| crystal | space group | functional | result |
|---|---|---|---|
| Zn2CuNaF7 | No. 15 | r²SCAN+U+rVV10 | density 4.49 g/cm³ |
| BaKP | No. 216 | r2SCAN | density 3.09 g/cm³; energy above competing phases 15 meV/atom; cohesive energy 2.97 eV/atom |
| Li2MnGeO4 | Pmn21 | r²SCAN+U | density 3.83 g/cm³; energy above competing phases -29 meV/atom |
| AlMn2 | No. 139 | r2SCAN | density 5.61 g/cm³; energy above competing phases 38 meV/atom; cohesive energy 3.54 eV/atom; states at Fermi level 0.77 per eV per atom |
| La6Ir2O | P21/c | r2SCAN | density 8.21 g/cm³; energy above competing phases 30 meV/atom; cohesive energy 5.65 eV/atom; states at Fermi level 0.74 per eV per atom |
| HgTi3N2 | P63/mmc | r2SCAN | density 8.17 g/cm³; energy above competing phases 17 meV/atom; cohesive energy 5.42 eV/atom; states at Fermi level 0.26 per eV per atom |
| MnCo | P4/mmm | PBEsol | density 9.05 g/cm³; energy above competing phases -42 meV/atom; states at Fermi level 0.59 per eV per atom |
| MgSnO3 | Pm-3m | r2SCAN | density 5.03 g/cm³; energy above competing phases 655 meV/atom; cohesive energy 4.36 eV/atom |
| wurtzite-derived Mg2SbN3 | No. 36 | r2SCAN | density 4.35 g/cm³; energy above competing phases -14 meV/atom; cohesive energy 3.92 eV/atom |
| Bi2Sr5Se2S6 | No. 164 | r²SCAN+rVV10 | density 4.85 g/cm³; energy above competing phases 15 meV/atom; cohesive energy 4.37 eV/atom |
| Mg5Se4S | No. 71 | r²SCAN+rVV10 | density 3.95 g/cm³; energy above competing phases 8 meV/atom; cohesive energy 3.81 eV/atom |
| AlHg2AgTe4 | No. 82 | r²SCAN+rVV10 | density 6.70 g/cm³; energy above competing phases 6 meV/atom; cohesive energy 2.58 eV/atom |